Crystal	Case	Theory	Remark	Log10 of the desorption rate constant in s⁻¹ (200 °C)	Log10 of the desorption rate constant in s⁻¹ (300 °C)	Log10 of the desorption rate constant in s⁻¹ (400 °C)
Al(CH3CH(CH2)CH3)Br2 adsorbed on Al-terminated D023-ZrAl3(110)	-	detailed balance with unit sticking on rev-vdW-DF2	this method missed its lab check on binding energies	-4.7	-0.8	2.0
Hacac adsorbed on Al/Cu-terminated η2-CuAl(001) (axes b < c < a)	Hacac: acetylacetone (enol)	detailed balance with unit sticking on optB88-vdW//rev-vdW-DF2	the same calculation in rev-vdW-DF2 missed its lab check on binding energies	-7.7	-3.0	0.3